Q: What does transition-state theory on optB88-vdW//r²SCAN+rVV10 give for tetraisopropoxohafnium adsorbed on a-SiO2 with an OH site density of 4.1 sites/nm² (A = 1.45 nm², P = 10 Pa) (remark: not checked against measurements; one patch of a glass that a learned potential made; the slab has a lower form)?
A: The common logarithm of the fraction of sites occupied by the intact molecule at equilibrium at 250 °C, disregarding reactions is -0.1.

Q: What does transition-state theory on optB88-vdW//r²SCAN+rVV10 give for tetrakis(dimethylamido)hafnium adsorbed on a full inhibitor layer of ethanol (bound by EtOH → C2H5O* + ½ H2; 6.7 per nm²) on bare TiN(100) (1.78 nm² cell, gas at 10 Pa) (remark: not checked against measurements; with estimated vibrations)?
A: The common logarithm of the fraction of sites occupied by the intact molecule at equilibrium at 250 °C, disregarding reactions is -8.8.

Q: What does transition-state theory on HSE06-D3(BJ)//r²SCAN+rVV10 give for HfCl4 adsorbed on a full inhibitor layer of pivalic acid (bound by tBuCOOH + NH2* → C5H9O2* + NH3; 3.4 per nm²) on amorphous Si3N4 with surface densities of 4.3 NH2 and 4.3 NH per nm² (A = 1.16 nm², P = 10 Pa) (remark: not checked against measurements; one patch of a glass that a learned potential made; the slab has a lower form; with estimated vibrations)?
A: The common logarithm of the fraction of sites occupied by the intact molecule at equilibrium at 250 °C, disregarding reactions is -9.1.

Task: estimate the transition-state theory on rev-vdW-DF2//r²SCAN+rVV10 result for bis(tert-butylimido)bis(dimethylamido)molybdenum adsorbed on a full inhibitor layer of butylphosphonic acid (bound by BuPO3H2 → PC4H10O3* + ½ H2; 5.9 per nm²) on clean molybdenum (110) surface (A = 1.54 nm², P = 10 Pa) (remark: not checked against measurements; with estimated vibrations).
Answer: common logarithm of the fraction of sites occupied by the intact molecule at equilibrium at 250 °C, disregarding reactions -11.7

Task: estimate the transition-state theory on optB88-vdW//r²SCAN+rVV10 result for HfCl4 adsorbed on a full inhibitor layer of benzenethiol (bound by PhSH → C6H5* + S* + ½ H2; 2.0 per nm²), less one molecule per cell, on clean tungsten (110) surface (A = 1.48 nm², P = 10 Pa) (remark: not checked against measurements; with estimated vibrations).
Answer: common logarithm of the fraction of sites occupied by the intact molecule at equilibrium at 250 °C, disregarding reactions 0.0

Task: estimate the transition-state theory on HSE06-D3(BJ)//r²SCAN+rVV10 result for HfCl4 adsorbed on a full inhibitor layer of pyrrole (bound by pyrrole + OH* → C4H4N* + H2O; 3.3 per nm²), less one molecule per cell, on a-HfO2 with an OH site density of 6.7 sites/nm² (A = 1.19 nm², P = 10 Pa) (remark: not checked against measurements; one patch of a glass that a learned potential made; with estimated vibrations).
Answer: common logarithm of the fraction of sites occupied by the intact molecule at equilibrium at 250 °C, disregarding reactions 0.0

Q: What does transition-state theory on optB88-vdW//r²SCAN+rVV10 give for tetrakis(ethylmethylamido)hafnium adsorbed on a full inhibitor layer of pyridine (bound by pyridine → pyridine*; 2.5 per nm²) on bare Ru(0001) (1.57 nm² cell, gas at 10 Pa) (remark: not checked against measurements; the inhibitors move aside, over an unknown barrier; with estimated vibrations)?
A: The common logarithm of the fraction of sites occupied by the intact molecule at equilibrium at 250 °C, disregarding reactions is -10.3.

Q: What does transition-state theory on rev-vdW-DF2//r²SCAN+rVV10 give for Mo(CO)6 adsorbed on a full inhibitor layer of 1,2,4-triazole (bound by triazole + OH* → C2H2N3* + H2O; 2.7 per nm²), less one molecule per cell, on amorphous Al2O3 with 7.2 OH per nm² (1.11 nm² cell, gas at 10 Pa) (remark: not checked against measurements; one patch of a glass that a learned potential made; the slab has a lower form; with estimated vibrations)?
A: The common logarithm of the fraction of sites occupied by the intact molecule at equilibrium at 250 °C, disregarding reactions is -8.8.

Task: estimate the transition-state theory on optB88-vdW//r²SCAN+rVV10 result for H2O adsorbed on a full inhibitor layer of acetic acid (bound by AcOH + OH* → C2H3O2* + H2O; 4.5 per nm²) on hydroxylated monoclinic ZrO2 (-111) surface with a bridging OH density of 4.5 nm⁻² (A = 1.33 nm², P = 10 Pa) (remark: r2SCAN+rVV10 missed its lab check on layers' densities and losses).
Answer: common logarithm of the fraction of sites occupied by the intact molecule at equilibrium at 250 °C, disregarding reactions -1.6

Q: What does transition-state theory on optB88-vdW//r²SCAN+rVV10 give for RuO4 adsorbed on a full inhibitor layer of pivalic acid (bound by tBuCOOH → C5H9O2* + ½ H2; 3.4 per nm²) on bare Cu(111) (1.48 nm² cell, gas at 10 Pa) (remark: not checked against measurements; the inhibitors move aside, over an unknown barrier; with estimated vibrations)?
A: The common logarithm of the fraction of sites occupied by the intact molecule at equilibrium at 250 °C, disregarding reactions is 0.0.